Crystal	Symmetry	Case	Method	Result
orthorhombic RhMo<sub>2</sub>Ta<sub>3</sub>(010) slab	Cmmm	13.4 Å film	vdW-DF-cx	density of states within about 0.2 eV of the Fermi level 0.874 states/eV per atom
tetragonal Al<sub>5</sub>CoRu<sub>4</sub>(110) slab	P4/mmm	6.3 Å film	r2SCAN meta-GGA	density of states within about 0.2 eV of the Fermi level 0.723 states/eV per atom; spin polarisation near the Fermi level -21.12 %; largest spin moment on one atom 1.394 μB
Ba8Ca	I4/mmm	(110) surface, 9.0 Å film	HISS	density of states within about 0.2 eV of the Fermi level 1.101 states/eV per atom
tetragonal ScMg<sub>4</sub>Se<sub>5</sub>(100) slab	I4/mmm	7.7 Å film	DFT (PBEsol)	density of states within about 0.2 eV of the Fermi level 0.462 states/eV per atom